r2SCAN on r2SCAN+rVV10 geometries run on a free-standing (111) film of 5 cation layers cut from monoclinic (P21/c) HfO2, with 4 × (O replaced by NH) on each face per 49 Å² cell (remark: not checked against measurements; sensitive to the arrangement of H) finished: absolute electrostatic potential energy difference between the vacuum regions on either side of the slab = 0.01 eV
HSE06 on r2SCAN+rVV10 geometries run on freestanding Hf0.5Zr0.5O2 membrane with (100) faces and 6 cation layers, derived from the monoclinic P21/c polymorph, Hf and Zr in alternate planes, with 2 H2O taken up on each face per 27 Å² cell (remark: not checked against measurements; sensitive to the arrangement of H) finished: absolute electrostatic potential energy difference between the vacuum regions on either side of the slab = 0.00 eV, IE shift vs. bare film (from bulk Ev, avg. of both faces) = -1.06 eV
r2SCAN+rVV10 run on a free-standing (-111) film of 5 cation layers cut from monoclinic (P21/c) ZrO2, with 4 H2O taken up on each face per 44 Å² cell (remark: not checked against measurements; some molecules are loosely bound and turn easily; sensitive to the arrangement of H) finished: absolute electrostatic potential energy difference between the vacuum regions on either side of the slab = 0.00 eV, IE shift vs. bare film (from bulk Ev, avg. of both faces) = -1.60 eV